gaseous InF2I by rev-vdW-DF2//r2SCAN+rVV10 (remark: only r2SCAN+rVV10 has a lab check's verdict) => E(dimer) − 2E(monomer), per dimer -1.78 eV
gaseous GaF(OCH3)2 by RPBE//r2SCAN+rVV10 (remark: only r2SCAN+rVV10 has a lab check's verdict) => E(dimer) − 2E(monomer), per dimer -1.46 eV
gaseous AlFCl2 by rev-vdW-DF2//r2SCAN+rVV10 (remark: only r2SCAN+rVV10 has a lab check's verdict) => E(dimer) − 2E(monomer), per dimer -1.80 eV